First-principles data

(101)-oriented α-cristobalite SiO2 with a single-silanol surface concentration of 4.9 × 10¹⁴ cm⁻², C atom (bonded to 3 H and C; one of 6 alike) of intact adsorbed Al(OiPr)3, coverage 0.61 × 10¹⁴ cm⁻² by PBEsol ΔSCF on r2SCAN+rVV10 geometries (remark: not checked against measurements) => core-level C 1s binding-energy shift (relative to C bonded to 3 H and C in gaseous Al(OiPr)3) -0.52 eV